Compound & Symmetry & Case & Method & Remark & Result \\
\hline
R3m InGaZnO$_{4}$ with 11.1% of the Zn atoms replaced by Sc (1.4×10²¹ cm⁻³) & - & Ga/Zn layer-ordered crystal, periodic neutral dopants, pristine r2SCAN cell, no SOC & TASK on r2SCAN geometries & the same calculation in HSE06 missed its lab check & E$_{F}$ − E$_{VBM}$ 4.051 eV; absorption-edge blueshift 1.396 eV; m*$_{opt}$ (electrons) 0.481 mₑ; bare plasma energy 1.98 eV \\
O vacancy near the interface of nitrided SiO2 on 4H-SiC(11-20) & - & distance to interface 1 = 2.6 Å, in a-SiO$_{2}$, Si coordination number 2 & HISS & one site in one model; one charge is only metastable; its rebonding leaves an atom further out short of a bond; not converged with the cell's size; the same calculation in HSE06 missed its lab check & position of the +2/0 charge transition level relative to the valence-band maximum of 4H-SiC -0.01 eV \\
reaction Ru(chd)(CO)3* → Ru(CO)3* + chd* on Al-terminated RuAl(100) precovered with 1.2 chd per nm² & - & 1.61 nm² cell, chd: 1,3-cyclohexadiene & harmonic transition-state theory on RPBE//rev-vdW-DF2 & a lower path may have been missed; any barrier to entering the layer is left out; DFT didn't follow the whole path; may be too fast, as any rise to the separated fragments isn't counted & log10 of the reactive uptake coefficient at 300 °C, excluding site blocking by the layer -16.4 \\
cubic AlAs & - & B interstitial migration, path: the lowest for long-range travel, charge -1 & r2SCAN & a rival form or path lies close; not checked against measurements & lowest principal component of the activation elastic dipole tensor, transition state minus the orientation average of the ground state (positive if the crystal expands) -15.1 eV; second-largest eigenvalue of the migration dipole tensor P$_{sad}$ − ⟨P$_{gs}$⟩, ground state averaged over its orientations, positive sign for dilation -4.5 eV; highest principal value of the activation elastic dipole tensor (saddle point minus orientation-averaged ground state, positive for expansion) 10.4 eV \\
cubic InP & F$\bar{4}$3m & O-Be pair (O$_{P}$–Be$_{In}$), most stable geometry for each charge state & HSE06 & - & (+2/0) charge transition level above the VBM at -1.5% hydrostatic volume change 0.128 eV; (+2/0) charge transition level above the VBM at +1.5% hydrostatic volume change 0.437 eV; charge transition level ε(+2/0) relative to the VBM at -2% biaxial strain in the (001) plane, most favorable defect orientation 0.083 eV; charge transition level ε(+2/0) relative to the VBM at +2% biaxial strain in the (001) plane, most favorable defect orientation 0.382 eV; defect level E(+2/0) − E$_{v}$ in the most stable orientation, uniaxially stressed along [110] to -1% strain 0.185 eV; defect level E(+2/0) − E$_{v}$ in the most stable orientation, uniaxially stressed along [110] to +1% strain 0.290 eV \\
aqueous reaction Zn(OH)(H$_{2}$O)$_{2}$-OGa(OH)$_{2}$(H$_{2}$O) + HF (Zn-O scission, cluster model of In, Ga, Zn or Sn oxide, e.g. IGZO, ITO) & - & explicit solvation by 3 further H2O, 1 mol dm⁻³ etchant, mechanism in which the metal first coordinates the new ligand & ωB97M-V/SMD//B3LYP-D4 & this method missed its lab check; the metal has fewer neighbors than in many solids, so may react far more easily than its film; the metal may hold too few waters; ωB97M-V's barriers on metals are below measured ones; forms with a further bridge, which can be much lower, were left out & activation free energy at 25 °C (largest rise from the reactants or any earlier minimum) 30.6 kJ/mol; log10 of the Eyring rate constant per bond (s⁻¹) at 25 °C and 1 M etchant 7.4 \\
uncoated TiN(100) substrate & - & ordered monolayer of the alcohol C12H26O (R-OH → RO* + ½ H2, R = dodecyl), 3.74 × 10¹⁴ molecules/cm², 1 per cell & rev-vdW-DF2 & this kind of calculation missed its lab check; such tilts were far too large & chain tilt with respect to the substrate normal 49 degrees \\
Ge-centred dangling bond with O₂Ge back-bonds near the interface of GeO$_{2}$ on Ge(001), model #2 & - & 1.1 Å into the amorphous GeO2 from interface 1, total charge 0, reaction: Ge-H + H2O → Ge-OH + H2 & HISS & one path at one site in one model; an end point may not be fully relaxed; more than one step, with one saddle converged; not checked against measurements & activation energy of the forward reaction 1.55 eV \\
a-In-Ga-O (cation ratio In:Ga = 2:1) & - & In atom (neighbours O at 2.09, 2.16, 2.16, 2.30 and 2.33 Å; H at 1.80 Å; nearest metal Ga at 3.06 Å; 1.8 Å from the defect) at an O vacancy holding one H (charge -1; as H on metal; the missing O was bonded to 2 In and 2 Ga; nearest metals In at 1.9 Å, Ga at 2.1 Å, In at 2.2 Å, Ga at 2.3 Å and Ga at 3.4 Å) & r2SCAN & not checked against measurements; a learned potential made the glass; it may ionize in a larger cell; metals trap two of the electrons, and in HSE06 such forms are almost never as stable as charge +1; includes a lasting rearrangement of the glass; without the cell's charged background, about 0.2 eV higher per unit of positive charge; with the core hole its sign may differ & initial-state ΔBE(In 1s) vs. the In mean in the defect-free film -0.24 eV; ΔE$_{B}$(In 1s, initial state) with respect to the same site in the defect-free cell 0.20 eV \\
single interstitial Pt atom in a-Si$_{3}$N$_{4}$ & - & E$_{F}$ at midgap & PBEsol on r2SCAN geometries & not checked against measurements; a learned potential made the glass; the guest binds to a flaw of the glass in some cells & energetically favored charge state 0.00 e \\
sapphire (Al$_{2}$O$_{3}$) & - & H-Ca pair (H$_{i}$–Ca$_{Al}$), charge -1, spin 1/2, about C1 symmetry, nucleus: O with 4 Al at 1.86 to 1.98 Å and 1 H at 2.06 Å, 2.06 Å from the atom with the most spin, the lower in isotropic coupling's size of 2 such & PBEsol on HSE06 geometries & this charge is never the stable one & isotropic ¹⁷O hyperfine constant A$_{iso}$ -35.1 MHz; electron–nuclear dipolar coupling constant T for ¹⁷O (A∥ = A$_{iso}$ + 2T) -8.96 MHz; ¹⁷O quadrupole coupling constant 2.18 MHz; N↑ − N↓ in the atom's Voronoi cell 0.052 electrons \\
amorphous In-Ga-Zn oxide (In:Ga:Zn = 2:3:1) & - & O atom (bonded to 2 In and 1 Ga; 2.93 Å from the defect) at an O vacancy with one H 3.0 Å away (charge -1; as H on metal; the missing O was bonded to 2 Ga and 1 Zn; the metals nearest to the vacant site are Zn at 1.8 Å, In at 2.0 Å, In at 2.5 Å, Ga at 3.3 Å and Ga at 3.5 Å) & r2SCAN & such values missed their lab check; a learned potential made the glass; metals trap two of the electrons, and in HSE06 such forms are almost never as stable as charge +1; includes a lasting rearrangement of the glass & ¹⁷O quadrupole coupling C_Q (eQV_zz/h) 4.50 MHz; electric field gradient asymmetry parameter 0.52 \\
monoclinic HfO$_{2}$ & P2$_{1}$/c & O-W pair (O$_{i}$–W$_{Hf}$), charge -1, spin 1/2, about C1 symmetry, nucleus: W with 8 O at 1.96 to 2.33 Å, part of the defect and with the most spin & HSE06 & - & N↑ − N↓ in the atom's Voronoi cell 0.774 electrons; spin-up minus spin-down s occupation in the atom's PAW sphere 0.048 electrons; l = 1 component of the spin population in the atom's PAW sphere 0.002 electrons; atomic d spin population ρ$_{d}$ (PAW sphere) 0.749 electrons \\
V_Al near the interfaces of Si$_{3}$N$_{4}$ on polar-terminated Al$_{0.25}$Ga$_{0.75}$N & - & in Al$_{0.25}$Ga$_{0.75}$N, 3.9 Å from interface 2 (Al$_{0.25}$Ga$_{0.75}$N (000$\bar{1}$), N face, against Si$_{3}$N$_{4}$), 4 N neighbours & HISS & one site in one model; a nearby site is lower; a lower state of another sort isn't counted; the defect moves or rebonds away from this site; not converged with the cell's size; the same calculation in HSE06 missed its lab check & effective correlation energy U for defect charge q = -2 0.29 eV \\
cubic Y$_{2}$O$_{3}$ & - & Sb substitutional on Y (Sb$_{Y}$), charge -3, spin 1/2, on the Y site with 6 O at a mean 2.28 Å, about C2 symmetry, nucleus: O with 3 Y at 2.12 to 2.19 Å, 3.32 Å from the atom with the most spin, mean of 2 alike & r2SCAN on HSE06 geometries & this charge is never the stable one & N↑ − N↓ in the atom's Voronoi cell 0.009 electrons \\
oxygen vacancy near the a-La$_{2}$O$_{3}$/a-HfO$_{2}$ interface & - & a-HfO$_{2}$ side, 2.3 Å from interface 1, site with 3 Hf nearest neighbors, Fermi level at the valence band maximum of a-La$_{2}$O$_{3}$, O$_{2}$ molecule reference & r2SCAN & one site in one model; not checked against measurements & defect formation energy in charge state +1 2.96 eV; defect formation energy in charge state 0 5.88 eV \\
RuCpEt(CO)2 adsorbed on bare β-Mo2N(001) & - & molecular adsorption, coverage 0.69 nm⁻² & r2SCAN+rVV10 & partly dissociated, with a bond stretched by over 18%; the surface is metastable, as it has a lower form & shortest H_ads–Mo_surf bond distance 2.03 Å \\
bare rutile SnO2(110) & - & band of the Sn-O stretch of O bonded to Hf and two Sn (mixed with the skeletal bend at Hf bonded to three Cl and three O; skeletal bend at Sn bonded to six O; one mode per cell) at the reacting site after the step HfCl4 → HfCl3* + Cl*, 1.3 nm² cell & PBEsol & not checked against measurements; the product may have lower forms; less sure, as it couples to atoms that were held; rough, from few k-points & IR band intensity per simulation cell (sum over both field directions parallel to the surface) 8.1 km/mol \\
reaction cyclo[C(CCH2)CCHCHCH]* → cyclo[CCCHCHCH]* + CH2C* on Co/Si-terminated CoSi2(110) & - & - & r2SCAN+rVV10//rev-vdW-DF2 & the same calculation in rev-vdW-DF2 missed its lab check; the barrier may be too low, as DFT didn't follow the whole path & intrinsic activation energy of the surface step, from the adsorbed reactant 1.91 eV \\
β-Ga$_{2}$O$_{3}$ & C2/m & vacancy-Mg pair (V$_{Ga}$–Mg$_{Ga}$), at Ga sites with 4 O neighbors (average 1.84 Å) and 4 O neighbors (average 1.84 Å), spin moment 2 μB in the +2 charge state and 1 μB in the +1 charge state & HISS & the same atoms are lower as another defect; the host also self-traps holes; such barriers missed their lab check, and real ones can be far lower & classical hole capture barrier at charge +1 from the configuration coordinate diagram 0.01 eV; Marcus hole-capture barrier, q = +1 0.02 eV \\
a single Ti adatom on Au(100) & - & - & r2SCAN+rVV10 & functionals disagree on its spin & distance to the closest Au atom at the transition state for the easiest surface hop 2.50 Å; h$_{TS}$ of the easiest hop (zero at the clean surface's outermost atom) 1.75 Å; q$_{Bader}$(TS), lowest-barrier hop 1.16 e; magnitude of the adatom's Hirshfeld spin moment at the transition state of the lowest-barrier hop 1.99 μB \\
alpha-quartz GeO$_{2}$ & P3$_{1}$21 & Y-Al pair (Y$_{Ge}$–Al$_{Ge}$), charge -1, spin 1/2, about C1 symmetry, nucleus: Ge with 4 O at 1.71 to 1.75 Å, 3.58 Å from the atom with the most spin & HSE06 & - & C$_{Q}$(⁷³Ge) 22.7 MHz; asymmetry parameter η 0.15; N↑ − N↓ in the atom's Voronoi cell -0.001 electrons; spin-up minus spin-down s occupation in the atom's PAW sphere -0.001 electrons; l = 1 component of the spin population in the atom's PAW sphere -0.001 electrons; atomic d spin population ρ$_{d}$ (PAW sphere) 0.001 electrons \\
Si-I & - & Sn-Ga pair (Sn$_{Si}$–Ga$_{Si}$), most stable geometry for each charge state & HSE06 & a charge isn't stable at this strain & (+1/0) charge transition level above the VBM at -1.5% hydrostatic volume change -0.099 eV; (+1/0) charge transition level above the VBM at +1.5% hydrostatic volume change -0.091 eV; charge transition level ε(+1/0) relative to the VBM at -2% biaxial strain in the (001) plane, most favorable defect orientation -0.121 eV; charge transition level ε(+1/0) relative to the VBM at +2% biaxial strain in the (001) plane, most favorable defect orientation -0.201 eV; defect level E(+1/0) − E$_{v}$ in the most stable orientation, uniaxially stressed along [110] to -1% strain -0.125 eV; defect level E(+1/0) − E$_{v}$ in the most stable orientation, uniaxially stressed along [110] to +1% strain -0.109 eV \\
low-density a-InGaZnO$_{4}$ model with ρ = 5.24 g·cm⁻³ & - & O atom (neighbours Ga at 1.85 Å (which has 4 O), Ga at 1.93 Å (5 O), Zn at 2.12 Å (4 O), In at 2.25 Å (6 O); 3.6 Å from the defect) at an O vacancy (charge 0; the missing O was bonded to 2 In and 1 Ga; nearest metals In at 1.7 Å, In at 1.8 Å, Ga at 2.2 Å, Ga at 2.9 Å and In at 3.4 Å) & r2SCAN with a full core hole & such values missed their lab check; a learned potential made the glass & defect-induced shift of the same atom's O K-edge onset -0.30 eV; shift of the intensity-weighted mean energy of the O K-edge absorption vs. the same atom with the defect absent 0.35 eV \\
(001)-oriented polar orthorhombic ZrO$_{2}$ (space group Pca2_1) between short-circuited titanium-terminated TiN(111) electrodes & - & 8 cation planes thick, rock-salt TiN strained to fit the film, abrupt single-domain model, polarization counted from cubic fluorite, with 1 O added for each outermost cation at its top interface, at the top electrode & LDA on r2SCAN+rVV10 geometries & the same calculation in r2SCAN+rVV10 missed its lab check; includes any change in the interface's bonding & Δφ$_{Bn}$ on switching P from pointing toward the electrode to pointing away from it 0.12 eV \\
H_i migration along the (10$\bar{1}$1) twin boundary of WC-structure TaN & - & - & RPBE & not checked against measurements & energy barrier to migration along [1$\bar{2}$10] 2.29 eV; energy barrier to migration along [10$\bar{1}$$\bar{2}$] 3.11 eV; migration barrier along the easiest direction, referenced to bulk 0.40 eV; migration barrier in the easiest direction minus the bulk's, plus the segregation energy -0.71 eV \\
C diffusion along the (21-31) twin boundary in hcp Ru & - & - & PBEsol & the same calculation in r2SCAN missed its lab check & relative energy of substitutional C, referenced to the most stable C state there 1.52 eV; energy difference between interstitial C and the most stable state of C there 0.00 eV \\
elementary step MoO$_{2}$I$_{2}$* → MoO$_{2}$I* + I* on H-covered Mo(321) with 10.8 preadsorbed H atoms per nm² & - & surface cell area 1.11 nm² & rev-vdW-DF2 & this method missed its lab check on clean surfaces' barriers; the layer rearranges into a higher form than its reference, and a lower one may exist; it may split as it lands & intrinsic activation energy of the surface step, from the adsorbed reactant 0.15 eV \\
zinc-blende GaAs & F-43m & Ga on As's site next to N on As's site, charge -1, spin 1/2, about C1 symmetry, nucleus: As with 4 Ga at 2.44 to 2.59 Å, 3.81 Å from the atom with the most spin & r2SCAN on HSE06 geometries & - & ⁷⁵As NQCC -13.7 MHz; N↑ − N↓ in the atom's Voronoi cell 0.043 electrons \\
diamond (C) & - & vacancy-Mg pair (V$_{C}$–Mg$_{C}$), net spin moment: 1 μB for charge +1, 0 μB for charge 0 & HISS & the spin is unsure; may be a broken-symmetry spin state; such values missed their lab check & luminescence band width at 0 K for capture of an electron by the defect with charge +1 0.28 eV; emission linewidth at 0 K for hole capture by the 0 charge state 0.28 eV \\
hexagonal La$_{2}$O$_{3}$ & P$\bar{3}$m1 & C substitutional on La (C$_{La}$), charge +1, at a 4-fold site of O, 4-fold site of O and a 4-fold site of O, C1 symmetry, local vibrational mode: the 3rd highest of 6, mostly of atoms other than the defect's C & HSE06 at r2SCAN's lattice & its lab check passed, but had no case like this; the structure may be metastable in r2SCAN & harmonic wavenumber 1065 cm⁻¹ \\
AlP (F-43m) with Sn on 6.25% of the Al sites (1.5×10²¹ cm⁻³) & - & periodic array of neutral dopants, at the undoped r2SCAN lattice, no spin-orbit coupling & r2SCAN & the same calculation in HSE06 missed its lab check & computed bandgap shift of the undoped host with the same number of added electrons and a uniform compensating background -0.021 eV; optical effective mass for the same electron doping modelled by a uniform neutralising background instead of dopants 0.455 mₑ; bare plasma energy of the jellium-doped host at the same electron density 2.15 eV \\